MACE-MPA-0 (machine-learned potential) gives Ga substituting for Ag in φ-In2Ag (1-in-8 replacement) a substitution energy of 0.19 eV.
r2SCAN+rVV10 predicts that Al substituting for Sn (site 2 of 3) in hexagonal Sn6Nb6Ca [P6/mmm] (1-in-18 replacement) has a substitution energy of 0.58 eV.
HSE06+D3(BJ) gives P substituting for Se (site 5 of 5) in trigonal Pt2Ta2Se5Te3 [P3m1] (1-in-20 replacement) a substitution energy of 0.43 eV.
GGA-PBEsol gives Sc substituting for Ca in infinite-layer CuCaO2 (1-in-8 replacement) a substitution energy of -1.43 eV.
GGA-PBEsol gives Ta substituting for Sr in tetragonal LaSrSi4 [I-4m2] (1-in-9 replacement) a substitution energy of 3.10 eV.
HSE06 gives P substituting for C (site 3 of 4) in Hf2TiC3 [P-3m1] (1 in 24) a substitution energy of 0.77 eV.
MACE-MPA-0 (machine-learned potential) gives Cd substituting for In in cubic InRuBa2O6 [Fm-3m] (1-in-4 replacement) (remark: not the ground state) a substitution energy of 1.46 eV.
TM predicts that S substituting for Sb (site 5 of 5) in triclinic In7P2Sb5 [P1] (1-in-10 replacement) (remark: doubtful: it includes the strain energy of another functional's geometry) has a substitution energy of -0.36 eV.
r²SCAN gives Sc substituting for Mo in trigonal MoN [P3m1] (1-in-18 replacement) a substitution energy of -3.79 eV.
PET-OMat-S (machine-learned potential) predicts that Ru substituting for Al in Fe3Al [Fm-3m] (1 in 8) has a substitution energy of 1.09 eV.
HSE06 predicts that Pb substituting for Al in a sheet of AlCl3 (1-in-8 replacement) has a substitution energy of 3.89 eV.
rVV10 gives Cu substituting for In (6-fold site) in rhombohedral In3Se4 [R-3m] (1-in-12 replacement) (remark: doubtful) a substitution energy of 0.70 eV.